crystal; symmetry; system; functional; result
NaBrF2; #166; -3.6% (0001) biaxial strain; DD-RSH-CAM; "theoretical smallest direct gap 5.629 eV; median energy of the optical transitions 14.53 eV"
Ge2SnSiP4; #82; -; PET-OMAD-S (machine-learned potential); formation energy 0.1 eV per atom